Formula	Symmetry	Method	Static relative permittivity
Ca2ZnO3	P-3m1	r2SCAN+D4	21.2